Calculated properties

DFT-r2SCAN predicts that P_i diffusion in NiSi [Pnma] (at rest P takes a site of Ni and pushes that atom out, at the highest saddle for diffusion along [010], P next to 4 Si and 6 Ni) has a shortest P-Si distance of 2.23 Å, a shortest P-Ni distance of 2.23 Å and a distance of P from the nearest ideal Si site of 1.81 Å.